Within MACE-MPA-0 (machine-learned potential), rock-salt PbSe (Fm-3m) (remark: without LO-TO splitting) is found to have a highest-frequency Γ mode without LO–TO splitting of 41 1/cm. As measured, it has a zone-centre TO phonon of 44 cm⁻¹ (NaCl type, 77 K).